DFT results

formula & system & method & remark & log10 of the reactive sticking coefficient at 300 °C, neglecting site blocking by the layer \\
\hline
loss of one H atom from adsorbed (CH3)3CNH2 to the Ru(0001) surface, leaving CH3C(CH2)(CH3)NH2* and H*, at a CH2CHCH2 precoverage of 2.9 per nm² & slab cell with a surface area of 1.02 nm² & harmonic transition-state theory on r²SCAN+rVV10//rev-vdW-DF2 & the same calculation in rev-vdW-DF2 missed its lab check on clean surfaces' barriers; any barrier to entering the layer is left out; may be too fast, as any rise to the separated fragments isn't counted & -0.3 \\
reaction Rh(acac)(cod)* → Rh(cyclo[CCH2CH2CHCHCH2CH2CH])(acac)* + H* on Rh(211) precovered with 5.6 CH3 per nm² & 1.78 nm² cell, acac: acetylacetonate, cod: 1,5-cyclooctadiene & harmonic transition-state theory on RPBE//rev-vdW-DF2 & may be too fast, as any rise to the separated fragments isn't counted & -39.9 \\
reaction H2O2* → 2 OH* on Mo(110) precovered with 2.3 (EtCp) per nm² & slab cell with a surface area of 1.75 nm² & harmonic transition-state theory on rev-vdW-DF2 & this method missed its lab check on clean surfaces' barriers; any barrier to entering the layer is left out; no saddle, as the path falls straight to the products & 0.0 \\